alpha-molybdenum diboride, -3% biaxial strain in the (11-20) plane; r²SCAN+D3(BJ); density of states within about 0.2 eV of the Fermi level 0.435 states/eV per atom; mean Fermi velocity 7.197 10⁵ m/s; energy relative to the unstrained cell 33.83 meV/atom; mean in-plane stress, positive in tension -21.54 GPa
SrCuSb2 in P4/nmm; r2SCAN meta-GGA; calculated band gap 0.00 eV